Calculations on orthorhombic ZrCuTlS3 in Cmcm with DFT-r2SCAN yield a max. phonon frequency of 341 cm-1, an average phonon frequency of 173 cm-1, a Debye temperature from the mean lattice vibrational frequency of 331 K, a largest gap in the phonon spectrum of 0 cm-1, a vibrational energy at 0 K of 32.1 meV/atom and a heat capacity per unit mass at constant volume and 298 K of 0.305 J/(g K).

Calculations on orthorhombic MnRb2O3 in Cmcm with r2SCAN+U yield a max. phonon frequency of 717 cm-1, a maximum longitudinal phonon frequency at the Gamma point of 717 cm-1, an average phonon frequency of 272 cm-1, a Debye temperature from the mean lattice vibrational frequency of 523 K, a largest gap in the phonon spectrum of 25 cm-1 and a vibrational energy at 0 K of 50.7 meV/atom.

Calculations on orthorhombic RhZrP in Pnma with DFT-r2SCAN (remark: may be too low, without LO-TO splitting) yield a max. phonon frequency of 377 cm-1.

With DFT-r2SCAN, we obtain for cubic Cu2O3 in Ia-3 (remark: may be too low, without LO-TO splitting) a max. phonon frequency of 634 cm-1.

Calculations on Na4Mg(SCN)6 in P-31c with DFT-r2SCAN yield a max. phonon frequency of 2176 cm-1, a maximum longitudinal phonon frequency at the Gamma point of 2173 cm-1, an average phonon frequency of 437 cm-1, a Debye temperature from the mean lattice vibrational frequency of 838 K, a largest gap in the phonon spectrum of 1310 cm-1 and a vibrational energy at 0 K of 81.2 meV/atom.

Calculations on monoclinic InB5O10H2 in C2 with DFT-r2SCAN yield a max. phonon frequency of 2349 cm-1, a maximum longitudinal phonon frequency at the Gamma point of 2246 cm-1, an average phonon frequency of 740 cm-1, a Debye temperature from the mean lattice vibrational frequency of 1420 K, a largest gap in the phonon spectrum of 491 cm-1 and a vibrational energy at 0 K of 137.7 meV/atom.

With r2SCAN+U, we obtain for trigonal FeCaTeO6 in P312 (remark: Force constants that were fitted to randomly displaced supercells do give a clearly imaginary mode, which these waves may have missed) a max. phonon frequency of 734 cm-1, a maximum longitudinal phonon frequency at the Gamma point of 733 cm-1, an average phonon frequency of 380 cm-1, a Debye temperature from the mean lattice vibrational frequency of 729 K, a largest gap in the phonon spectrum of 24 cm-1 and a vibrational energy at 0 K of 70.7 meV/atom.

Calculations on monoclinic Hf2BaO5 in C2/m with DFT-r2SCAN yield a max. phonon frequency of 833 cm-1, a maximum longitudinal phonon frequency at the Gamma point of 818 cm-1, an average phonon frequency of 312 cm-1, a Debye temperature from the mean lattice vibrational frequency of 598 K, a largest gap in the phonon spectrum of 0 cm-1 and a vibrational energy at 0 K of 58.0 meV/atom.

With DFT-r2SCAN, we obtain for K2HgCl4·H2O in Pbam a max. phonon frequency of 3635 cm-1, a maximum longitudinal phonon frequency at the Gamma point of 3635 cm-1, an average phonon frequency of 449 cm-1, a Debye temperature from the mean lattice vibrational frequency of 860 K, a largest gap in the phonon spectrum of 1914 cm-1 and a vibrational energy at 0 K of 83.4 meV/atom.

With DFT-r2SCAN, we obtain for monoclinic AgBiC2O6 in C2/c a max. phonon frequency of 1625 cm-1 and a maximum longitudinal phonon frequency at the Gamma point of 1625 cm-1.

Calculations on vaterite-type ErBO3 in C2/c with DFT-r2SCAN yield a max. phonon frequency of 1220 cm-1, an average phonon frequency of 510 cm-1, a Debye temperature from the mean lattice vibrational frequency of 979 K, a largest gap in the phonon spectrum of 49 cm-1, a vibrational energy at 0 K of 94.9 meV/atom and a heat capacity per unit mass at constant volume and 298 K of 0.345 J/(g K).

With DFT-r2SCAN, we obtain for monoclinic Ir2AlSr6O12 in C2/m (remark: may be too low, without LO-TO splitting) a max. phonon frequency of 799 cm-1.

Calculations on monoclinic TiH2P2O8 in P2_1/c with r2SCAN+rVV10 yield a max. phonon frequency of 3609 cm-1, a maximum longitudinal phonon frequency at the Gamma point of 3609 cm-1, an average phonon frequency of 688 cm-1, a Debye temperature from the mean lattice vibrational frequency of 1319 K, a largest gap in the phonon spectrum of 2139 cm-1 and a vibrational energy at 0 K of 127.9 meV/atom.

Calculations on tetragonal V4CaO9 in P4/n with r2SCAN+U yield a max. phonon frequency of 1075 cm-1, a maximum longitudinal phonon frequency at the Gamma point of 1071 cm-1, an average phonon frequency of 406 cm-1, a Debye temperature from the mean lattice vibrational frequency of 779 K, a largest gap in the phonon spectrum of 250 cm-1 and a vibrational energy at 0 K of 75.5 meV/atom.

With r2SCAN+U, we obtain for SrMn(SeO4)2 in R-3 a max. phonon frequency of 913 cm-1, a maximum longitudinal phonon frequency at the Gamma point of 908 cm-1, an average phonon frequency of 371 cm-1, a Debye temperature from the mean lattice vibrational frequency of 711 K, a largest gap in the phonon spectrum of 362 cm-1 and a vibrational energy at 0 K of 68.9 meV/atom.

With DFT-r2SCAN, we obtain for ScFeC2 in P4/nmm a max. phonon frequency of 1294 cm-1, an average phonon frequency of 406 cm-1, a Debye temperature from the mean lattice vibrational frequency of 780 K, a largest gap in the phonon spectrum of 613 cm-1, a vibrational energy at 0 K of 75.6 meV/atom and a heat capacity per unit mass at constant volume and 298 K of 0.592 J/(g K).

With DFT-r2SCAN, we obtain for rhombohedral Sr6CaHfB6O18 in R-3 a max. phonon frequency of 1379 cm-1, a maximum longitudinal phonon frequency at the Gamma point of 1379 cm-1, an average phonon frequency of 466 cm-1, a Debye temperature from the mean lattice vibrational frequency of 894 K, a largest gap in the phonon spectrum of 196 cm-1 and a vibrational energy at 0 K of 86.6 meV/atom.

With DFT-r2SCAN, we obtain for orthorhombic CuTmB5O10 in Ibam a max. phonon frequency of 1543 cm-1, a maximum longitudinal phonon frequency at the Gamma point of 1528 cm-1, an average phonon frequency of 608 cm-1, a Debye temperature from the mean lattice vibrational frequency of 1166 K, a largest gap in the phonon spectrum of 124 cm-1 and a vibrational energy at 0 K of 113.0 meV/atom.

With DFT-r2SCAN, we obtain for hexagonal ScRbO2 in P6_3/mmc a max. phonon frequency of 602 cm-1, a maximum longitudinal phonon frequency at the Gamma point of 602 cm-1, an average phonon frequency of 285 cm-1, a Debye temperature from the mean lattice vibrational frequency of 547 K, a largest gap in the phonon spectrum of 0 cm-1 and a vibrational energy at 0 K of 53.0 meV/atom.

With DFT-r2SCAN, we obtain for monoclinic W2InAgO8 in C2/c a max. phonon frequency of 909 cm-1, a maximum longitudinal phonon frequency at the Gamma point of 904 cm-1, an average phonon frequency of 364 cm-1, a Debye temperature from the mean lattice vibrational frequency of 697 K, a largest gap in the phonon spectrum of 27 cm-1 and a vibrational energy at 0 K of 67.6 meV/atom.

With r2SCAN+rVV10, we obtain for monoclinic BaSeF in C2/m a max. phonon frequency of 327 cm-1, a maximum longitudinal phonon frequency at the Gamma point of 326 cm-1, an average phonon frequency of 148 cm-1, a Debye temperature from the mean lattice vibrational frequency of 283 K, a largest gap in the phonon spectrum of 38 cm-1 and a vibrational energy at 0 K of 27.5 meV/atom.

With r2SCAN+U, we obtain for trigonal UNa2F6 in P-3 a max. phonon frequency of 511 cm-1, a maximum longitudinal phonon frequency at the Gamma point of 510 cm-1, an average phonon frequency of 231 cm-1, a Debye temperature from the mean lattice vibrational frequency of 444 K, a largest gap in the phonon spectrum of 29 cm-1 and a vibrational energy at 0 K of 43.1 meV/atom.

Calculations on NaNpO2(CO3) in Pmn21 with DFT-r2SCAN yield a max. phonon frequency of 1612 cm-1, a maximum longitudinal phonon frequency at the Gamma point of 1608 cm-1, an average phonon frequency of 454 cm-1, a Debye temperature from the mean lattice vibrational frequency of 870 K, a largest gap in the phonon spectrum of 298 cm-1 and a vibrational energy at 0 K of 84.4 meV/atom.

Calculations on monoclinic Ru2O5 in C2/m with DFT-r2SCAN yield a max. phonon frequency of 845 cm-1, a maximum longitudinal phonon frequency at the Gamma point of 845 cm-1, an average phonon frequency of 399 cm-1, a Debye temperature from the mean lattice vibrational frequency of 765 K, a largest gap in the phonon spectrum of 113 cm-1 and a vibrational energy at 0 K of 74.2 meV/atom.

Calculations on tetragonal GaCd2AgTe4 in I-42m with r2SCAN+rVV10 yield a max. phonon frequency of 210 cm-1, a maximum longitudinal phonon frequency at the Gamma point of 210 cm-1, an average phonon frequency of 109 cm-1, a Debye temperature from the mean lattice vibrational frequency of 209 K, a largest gap in the phonon spectrum of 30 cm-1 and a vibrational energy at 0 K of 20.2 meV/atom.

Calculations on MgCrVS4 in Imma with DFT-r2SCAN (remark: may be too low, without LO-TO splitting) yield a max. phonon frequency of 408 cm-1.

Calculations on orthorhombic MoCa2O4 in Pbca with r2SCAN+U yield a max. phonon frequency of 741 cm-1, an average phonon frequency of 327 cm-1, a Debye temperature from the mean lattice vibrational frequency of 628 K, a largest gap in the phonon spectrum of 35 cm-1, a vibrational energy at 0 K of 60.9 meV/atom and a heat capacity per unit mass at constant volume and 298 K of 0.581 J/(g K).

With DFT-r2SCAN, we obtain for orthorhombic SnMgCa in Pnma (remark: may be too low, without LO-TO splitting) a max. phonon frequency of 259 cm-1.

Calculations on orthorhombic Mg14CuCaO16 in Pmmm with DFT-r2SCAN yield a max. phonon frequency of 720 cm-1, a maximum longitudinal phonon frequency at the Gamma point of 706 cm-1, an average phonon frequency of 379 cm-1, a Debye temperature from the mean lattice vibrational frequency of 728 K, a largest gap in the phonon spectrum of 8 cm-1 and a vibrational energy at 0 K of 70.5 meV/atom.

Calculations on trigonal Pt2SrO6 in P-31m with DFT-r2SCAN (remark: may be too low, without LO-TO splitting) yield a max. phonon frequency of 657 cm-1.

Calculations on Sr3Y2Ge3O12 in Ia-3d with DFT-r2SCAN yield a max. phonon frequency of 787 cm-1, an average phonon frequency of 347 cm-1, a Debye temperature from the mean lattice vibrational frequency of 666 K, a largest gap in the phonon spectrum of 144 cm-1, a vibrational energy at 0 K of 64.6 meV/atom and a heat capacity per unit mass at constant volume and 298 K of 0.454 J/(g K).

With DFT-r2SCAN, we obtain for defect chalcopyrite Ga2ZnSe4 a max. phonon frequency of 273 cm-1, a maximum longitudinal phonon frequency at the Gamma point of 273 cm-1, an average phonon frequency of 160 cm-1, a Debye temperature from the mean lattice vibrational frequency of 306 K, a largest gap in the phonon spectrum of 0 cm-1 and a vibrational energy at 0 K of 29.7 meV/atom.